{"formula": "Cr₂MnGeSe₆", "sg": "R3, No. 146", "xc": "MACE-MPA-0 (machine-learned potential)", "ΔEf [eV atom⁻¹]": -0.39}